Computed values

compound  space group  system  method  lattice thermal conductivity within one 100 nm grain (a) [W/(m K)]  lattice thermal conductivity within one 100 nm grain (b) [W/(m K)]  lattice thermal conductivity within one 100 nm grain (c) [W/(m K)]
InGa2Sb3  Cc  at 600 K  r2SCAN+rVV10  2.9  2.6  2.8